DFT results

- [Hf(C<sub>4</sub>H<sub>3</sub>O<sub>5</sub>)(OH)(H<sub>2</sub>O)<sub>3</sub>] in water, distorted capped octahedral, singlet, ligand bound by 1 alcohol O and 2 carboxyl O; ligand, in any protonation state: L-malate: B3LYP-D4/C-PCM with no outer waters length of the O–H bond to the most positive H atom 0.972 Å, zero-point vibrational energy 425.5 kJ/mol, CN(Hf) 7
- [Te(C<sub>3</sub>H<sub>3</sub>O<sub>4</sub>)(OH)<sub>3</sub>] in water, seesaw, singlet, ligand bound by 1 carboxyl O, protonated at carboxyl O; ligand, in any protonation state: malonate: B3LYP-D4/C-PCM with no outer waters length of the O–H bond to the most positive H atom 0.976 Å, zero-point vibrational energy 278.0 kJ/mol, CN(Te) 4
- aqueous-phase [Ga(C<sub>6</sub>H<sub>19</sub>N<sub>4</sub>)(OH)(H<sub>2</sub>O)<sub>2</sub>]3+, octahedral, singlet, ligand bound by 3 amine N, protonated at amine N; ligand, in any protonation state: triethylenetetramine: B3LYP-D4/C-PCM with no outer waters length of the O–H bond to the most positive H atom 0.972 Å, zero-point vibrational energy 906.9 kJ/mol, CN(Ga) 6
- aqueous species La(NH<sub>2</sub>OH)(OH)(H<sub>2</sub>O)<sub>6</sub>²⁺, square antiprismatic, singlet, ligand bound by 1 amine N, protonated at O on N; ligand, in any protonation state: hydroxylamine: B3LYP-D4/C-PCM with no outer waters length of the O–H bond to the most positive H atom 0.970 Å, zero-point vibrational energy 509.5 kJ/mol, CN(La) 8